First-principles data

## amorphous SiO2 slab bearing 4.1 OH per square nanometer of surface, band of the Si-O stretch of OH bonded to Si (mixed with the motion of the slab's own bonds; 3 modes per cell) at the reacting site before the step O-H* + SiMe3Cl → O-SiMe3* + HCl, 1.5 nm² supercell
PBEsol results
remark: not checked against measurements; one small patch, and a learned potential made the glass; rough, from few k-points
infrared band strength per cell, summed over the two in-plane axes: 450 km/mol

## clean (2 × 1) Si(001) surface, band of the rock of AsH2 bonded to Ge (one mode per cell) at the reacting site after the step AsH3(g) → AsH2* + H* (at neighbouring atoms of two dimers in one row (bare Ge and bare Ge)), 2.4 nm² supercell
PBEsol results
remark: not checked against measurements; the product may have lower forms; rough, from few k-points
infrared band strength per cell, summed over the two in-plane axes: 34 km/mol

## hydroxylated monoclinic HfO2(-111), with 2.3 terminal OH and 2.3 bridging OH per nm², band of the O-H stretch of weakly hydrogen-bonded OH bonded to Hf (the lower in wavenumber of 2 such; one mode per cell) at the reacting site after the step O-H* + HfI4 → O-HfI3* + HI, 1.3 nm² cell
PBEsol results
remark: not checked against measurements; the product may have lower forms
surface-normal component of the infrared intensity per cell: 30 km/mol

## hydroxylated α-Al2O3(0001), with 15.3 bridging OH per nm², band of the O-H stretch of OH bonded to two Al (the lower in wavenumber of 2 such; one mode per cell) at the reacting site before the step O-H* + SiMe3Cl → O-SiMe3* + HCl, 1.4 nm² cell
r2SCAN+rVV10 results
remark: not checked against measurements
surface-normal component of the infrared intensity per cell: 7.1 km/mol